{"formula": "a free-standing (101) film of 2 cation layers cut from tetragonal (P42/nmc) ZrO2", "case": "indexed on a 3.6 × 3.6 × 5.2 Å cell, with 4 × (O replaced by 2 F) on each face per 45 Å² cell", "xc": "r²SCAN+rVV10", "remark": "not checked against measurements; the film left that phase as it relaxed, and what it became depends on the search; the phase may yet survive in DFT", "average bond length of 3-fold coordinated surface O [Å]": 2.10, "Bader partial charge averaged over surface oxygen atoms bridging 3 cations [e]": -1.30}
{"formula": "a free-standing (211) film of 5 cation layers cut from antipolar orthorhombic (Pbca) Hf0.5Zr0.5O2", "case": "indexed on a 10.0 × 5.2 × 5.1 Å cell, Hf and Zr in alternate planes, with 8 H2O taken up on each face per 90 Å² cell", "xc": "r²SCAN+rVV10", "remark": "not checked against measurements; some molecules are loosely bound and turn easily; sensitive to the arrangement of H", "mean bond distance from O to its 3 nearest-neighbor cations at the surface where the vacuum level is lower [Å]": 2.13, "mean net Bader charge of O with 3 nearest-neighbor cations at the face with the lower E_vac [e]": -1.32, "mean bond distance from O to its 4 nearest-neighbor cations at the surface where the vacuum level is lower [Å]": 2.17, "mean net Bader charge of O with 4 nearest-neighbor cations at the face with the lower E_vac [e]": -1.34, "average bond length d of OH with 1 cation neighbor on the lower-vacuum-level side [Å]": 2.15, "average Bader charge of OH bonded to 1 cation on the surface with the lower vacuum level [e]": -0.71}
{"formula": "polar o-phase (Pca21) HfO2 (100) film with 6 layers of metal ions and vacuum on both sides", "case": "P ∥ c, 3 H2O(ads) per face, 25 Å² cell", "xc": "r²SCAN+rVV10", "remark": "not checked against measurements; some molecules are loosely bound and turn easily; sensitive to the arrangement of H", "average bond length of 3-fold coordinated O at the surface with the higher vacuum level [Å]": 2.12, "average partial charge (Bader) of O with cation coordination number 3 at the higher-vacuum-level termination [e]": -1.33, "average cation–OH bond length for OH coordinated to 1 cation on the higher-vacuum-level face [Å]": 2.12, "average Bader charge of OH bonded to 1 cation on the surface with the higher vacuum level [e]": -0.68, "mean d(cation–OH) for OH bonded to 2 cations on the face with higher E_vac [Å]": 2.13, "⟨q_Bader⟩ for OH coordinated by 2 cations on the higher-E_vac surface [e]": -0.67}
{"formula": "6-cation-layer unsupported (112) slab of anatase TiO2 (space group I41/amd)", "case": "both surfaces substituted, each with 1 × (3 O → 2 N) per 29 Å²", "xc": "r²SCAN+rVV10", "remark": "not checked against measurements", "average bond length of 3-fold coordinated surface O [Å]": 2.03, "Bader partial charge averaged over surface oxygen atoms bridging 3 cations [e]": -1.25}
{"formula": "free-standing α-Al2O3(0001) thin film (corundum, R-3c, 8 cation layers)", "case": "indexing cell 4.8 × 4.8 × 13.0 Å, biaxial strain: +2%, adsorbates: none", "xc": "r²SCAN+rVV10", "remark": "not checked against measurements", "average bond length of 3-fold coordinated surface O [Å]": 1.80, "Bader partial charge averaged over surface oxygen atoms bridging 3 cations [e]": -1.65}